Simulation summary

When LiNiGa4 (#140) is calculated with GGA-PBE, the volume is 15.6 A^3/atom.